r2SCAN run on Sc2MnIr5B2 (No. 127) finished: largest sphere-integrated spin magnetic moment = 3.75 μB, average spin splitting within 1 eV below the valence band maximum = 0.016 eV, average spin splitting in the lowest 1 eV of unoccupied states = 0.018 eV, maximum current spin polarization = 0.0 %, relative energy of the lowest-lying non-altermagnetic spin structure (lowest altermagnet taken as zero) = 3.2 meV per magnetic atom
r2SCAN+U+rVV10 run on TlPbCoCl5 (No. 15) finished: largest sphere-integrated spin magnetic moment = 2.59 μB
r2SCAN run on Cu2MnSnTe2S2 (C2) finished: largest sphere-integrated spin magnetic moment = 4.16 μB
r2SCAN+rVV10 run on ScUS4 (C2/m) finished: largest sphere-integrated spin magnetic moment = 1.19 μB
r2SCAN+U run on NpO(PO4) (No. 62) finished: largest sphere-integrated spin magnetic moment = 1.82 μB, relative energy of the lowest-lying non-altermagnetic spin structure (lowest altermagnet taken as zero) = -0.6 meV per magnetic atom
r2SCAN run on CrZn15 (No. 187) finished: largest sphere-integrated spin magnetic moment = 3.39 μB
r2SCAN+U+rVV10 run on VF4 (No. 53) finished: largest sphere-integrated spin magnetic moment = 0.75 μB, average spin splitting within 1 eV below the valence band maximum = 0.002 eV, average spin splitting in the lowest 1 eV of unoccupied states = 0.004 eV, relative energy of the lowest-lying non-altermagnetic spin structure (lowest altermagnet taken as zero) = 0.0 meV per magnetic atom
r2SCAN run on Y6PdAl (No. 139) finished: largest sphere-integrated spin magnetic moment = 0.39 μB
r2SCAN run on Mn2Pd6Pt (C2/m) finished: largest sphere-integrated spin magnetic moment = 4.15 μB
r2SCAN run on BaRhAsO6 (No. 149) finished: largest sphere-integrated spin magnetic moment = 0.87 μB
r2SCAN run on Mg2CoSn2 (No. 11) finished: largest sphere-integrated spin magnetic moment = 0.39 μB
r2SCAN run on Ti5GaSn3 (No. 193) finished: largest sphere-integrated spin magnetic moment = 0.30 μB
r2SCAN run on K2Cd2IrO6 (No. 12) finished: largest sphere-integrated spin magnetic moment = 1.11 μB
r2SCAN+U+rVV10 run on α-CrF4 (No. 136) finished: largest sphere-integrated spin magnetic moment = 1.55 μB, relative energy of the lowest-lying non-altermagnetic spin structure (lowest altermagnet taken as zero) = -14 meV per magnetic atom
r2SCAN run on Mg7Ti (No. 225) finished: largest sphere-integrated spin magnetic moment = 1.68 μB
r2SCAN+rVV10 run on Ba4CrAs4 (No. 137) finished: largest sphere-integrated spin magnetic moment = 2.46 μB